Computed values

According to r²SCAN+rVV10, a free film of body-centred tetragonal (P42/mnm) ZnO (with water at a chemical potential of -1.5 eV from a free molecule's energy at 0 K, from bulk and surface energies alone) (remark: this method missed its lab check; rough under about 2 nm) has a thickness below which it is more stable than the wurtzite (P63mc) phase (at that phase's density) of 1.4 nm.